Computed values

| Formula | Space group | Case | Functional | Work function [eV] |
|---|---|---|---|---|
| (30-31)-oriented BaPd₅ surface | P6/mmm | - | DFT (r2SCAN) | 3.81 |
| (021)-oriented Sc₆O₅ surface | C2/m | - | r²SCAN+rVV10 | 3.22 |
| Tb2Ir2Cu | Immm | (112) surface | DFT (r2SCAN) | 3.56 |
| (110)-oriented NiRhGe₂ surface | Pmc2₁ | non-spin-polarized | DFT (r2SCAN) | 4.55 |
| (110)-oriented Bi₁₂AlO₂₀ surface | I23 | - | DFT (r2SCAN) | 5.25 |
| (0001)-oriented Pd₃Te₈ surface | R-3 | - | r²SCAN+rVV10 | 4.79 |
| PaMnSi2 | Cmcm | (010) surface | r²SCAN+rVV10 | 4.78 |
| (20-1)-oriented La₃AgSn₃ surface | C2/m | - | DFT (PBEsol) | 2.79 |
| Ni2HfSb | P63/mmc | (11-20) surface, no spin | DFT (r2SCAN) | 4.40 |
| (10-10)-oriented Hf₅Sn₃B surface | P6₃/mcm | - | DFT (r2SCAN) | 4.36 |
| (001)-oriented V₂Pd₃ surface | I4/mmm | - | DFT (r2SCAN) | 4.33 |
| Hf2TiSi2 | P4/mbm | (211) surface | DFT (PBEsol) | 4.02 |